Mo2ZnB2 (Pmmn) / a learned potential, quasi-harmonic to first order, on a structure that the potential relaxed and DFT didn't / average linear thermal expansion coefficient at 300 K (machine-learning potential) 7.6 ppm/°C / mean linear thermal expansion coefficient from 300 to 1000 K predicted by a machine-learning potential 8.6 ppm/°C / MLIP-predicted mode-averaged Gruneisen parameter at T = 300 K 1.61 / thermal pressure coefficient αK_T at 300 K (MLIP) 4.65 MPa/K / axial thermal expansivity along a at T = 300 K using a machine-learned force field 5.3 ppm/°C / linear thermal expansivity parallel to b at T = 300 K (machine-learned force field) 5.9 ppm/°C
BaTc4Sb12 (Im-3) / a learned potential, quasi-harmonic to first order, on a structure that the potential relaxed and DFT didn't / average linear thermal expansion coefficient at 300 K (machine-learning potential) 9.7 ppm/°C / mean linear thermal expansion coefficient from 300 to 1000 K predicted by a machine-learning potential 10.0 ppm/°C / MLIP-predicted mode-averaged Gruneisen parameter at T = 300 K 1.70 / thermal pressure coefficient αK_T at 300 K (MLIP) 2.76 MPa/K / axial thermal expansivity along a at T = 300 K using a machine-learned force field 9.7 ppm/°C / linear thermal expansivity parallel to b at T = 300 K (machine-learned force field) 9.7 ppm/°C
SrTaN2 (R-3m) / a learned potential, quasi-harmonic to first order, on a structure that the potential relaxed and DFT didn't / average linear thermal expansion coefficient at 300 K (machine-learning potential) 9.3 ppm/°C / mean linear thermal expansion coefficient from 300 to 1000 K predicted by a machine-learning potential 10.4 ppm/°C / MLIP-predicted mode-averaged Gruneisen parameter at T = 300 K 2.11 / thermal pressure coefficient αK_T at 300 K (MLIP) 5.43 MPa/K / axial thermal expansivity along a at T = 300 K using a machine-learned force field 10.2 ppm/°C / linear thermal expansivity parallel to b at T = 300 K (machine-learned force field) 10.2 ppm/°C
PdGa (P213) / a learned potential, quasi-harmonic to first order, on a structure that the potential relaxed and DFT didn't / average linear thermal expansion coefficient at 300 K (machine-learning potential) 12.9 ppm/°C / mean linear thermal expansion coefficient from 300 to 1000 K predicted by a machine-learning potential 13.3 ppm/°C / MLIP-predicted mode-averaged Gruneisen parameter at T = 300 K 2.15 / thermal pressure coefficient αK_T at 300 K (MLIP) 5.83 MPa/K / axial thermal expansivity along a at T = 300 K using a machine-learned force field 12.9 ppm/°C / linear thermal expansivity parallel to b at T = 300 K (machine-learned force field) 12.9 ppm/°C
La3MgO (Pm-3m) / PET-OMat, quasi-harmonic to first order, on a structure that the potential relaxed and DFT didn't / average linear thermal expansion coefficient at 300 K (machine-learning potential) 12.2 ppm/°C / mean linear thermal expansion coefficient from 300 to 1000 K predicted by a machine-learning potential 12.9 ppm/°C / MLIP-predicted mode-averaged Gruneisen parameter at T = 300 K 1.33 / thermal pressure coefficient αK_T at 300 K (MLIP) 1.93 MPa/K / axial thermal expansivity along a at T = 300 K using a machine-learned force field 12.2 ppm/°C / linear thermal expansivity parallel to b at T = 300 K (machine-learned force field) 12.2 ppm/°C
layered lithium iron(III) oxide / a learned potential, quasi-harmonic to first order, on a structure that the potential relaxed and DFT didn't / average linear thermal expansion coefficient at 300 K (machine-learning potential) 15.2 ppm/°C / MLIP-predicted mode-averaged Gruneisen parameter at T = 300 K 1.60 / thermal pressure coefficient αK_T at 300 K (MLIP) 5.71 MPa/K / axial thermal expansivity along a at T = 300 K using a machine-learned force field 12.5 ppm/°C / linear thermal expansivity parallel to b at T = 300 K (machine-learned force field) 12.5 ppm/°C / MLIP-predicted c-axis CTE at 300 K 20.5 ppm/°C
La4MgRh6Ge6 (Im-3m) / PET-MAD, quasi-harmonic to first order, on a structure that the potential relaxed and DFT didn't / average linear thermal expansion coefficient at 300 K (machine-learning potential) 10.5 ppm/°C / mean linear thermal expansion coefficient from 300 to 1000 K predicted by a machine-learning potential 10.8 ppm/°C / MLIP-predicted mode-averaged Gruneisen parameter at T = 300 K 1.51 / thermal pressure coefficient αK_T at 300 K (MLIP) 3.03 MPa/K / axial thermal expansivity along a at T = 300 K using a machine-learned force field 10.5 ppm/°C / linear thermal expansivity parallel to b at T = 300 K (machine-learned force field) 10.5 ppm/°C
half-Heusler MgPtSb (F-43m) / PET-OMAD, quasi-harmonic to first order (on a structure that the potential relaxed and DFT didn't) / average linear thermal expansion coefficient at 300 K (machine-learning potential) 12.7 ppm/°C / mean linear thermal expansion coefficient from 300 to 1000 K predicted by a machine-learning potential 13.2 ppm/°C / MLIP-predicted mode-averaged Gruneisen parameter at T = 300 K 1.91 / axial thermal expansivity along a at T = 300 K using a machine-learned force field 12.7 ppm/°C / linear thermal expansivity parallel to b at T = 300 K (machine-learned force field) 12.7 ppm/°C / MLIP-predicted c-axis CTE at 300 K 12.7 ppm/°C
Sr3Mg3CuHg2 (P-62m) / a learned potential, quasi-harmonic to first order, on a structure that the potential relaxed and DFT didn't / average linear thermal expansion coefficient at 300 K (machine-learning potential) 26.5 ppm/°C / MLIP-predicted mode-averaged Gruneisen parameter at T = 300 K 1.82 / thermal pressure coefficient αK_T at 300 K (MLIP) 2.65 MPa/K / axial thermal expansivity along a at T = 300 K using a machine-learned force field 35.5 ppm/°C / linear thermal expansivity parallel to b at T = 300 K (machine-learned force field) 35.5 ppm/°C / MLIP-predicted c-axis CTE at 300 K 8.5 ppm/°C
Mg2Ir5SiB2 (P4/mbm) / a learned potential, quasi-harmonic to first order, on a structure that the potential relaxed and DFT didn't / average linear thermal expansion coefficient at 300 K (machine-learning potential) 7.3 ppm/°C / mean linear thermal expansion coefficient from 300 to 1000 K predicted by a machine-learning potential 8.1 ppm/°C / MLIP-predicted mode-averaged Gruneisen parameter at T = 300 K 1.95 / thermal pressure coefficient αK_T at 300 K (MLIP) 5.52 MPa/K / axial thermal expansivity along a at T = 300 K using a machine-learned force field 6.9 ppm/°C / linear thermal expansivity parallel to b at T = 300 K (machine-learned force field) 6.9 ppm/°C
Zr5Ga3H (P63/mcm) / a learned potential, quasi-harmonic to first order, on a structure that the potential relaxed and DFT didn't / average linear thermal expansion coefficient at 300 K (machine-learning potential) 10.7 ppm/°C / mean linear thermal expansion coefficient from 300 to 1000 K predicted by a machine-learning potential 11.8 ppm/°C / MLIP-predicted mode-averaged Gruneisen parameter at T = 300 K 1.75 / thermal pressure coefficient αK_T at 300 K (MLIP) 3.69 MPa/K / axial thermal expansivity along a at T = 300 K using a machine-learned force field 8.8 ppm/°C / linear thermal expansivity parallel to b at T = 300 K (machine-learned force field) 8.8 ppm/°C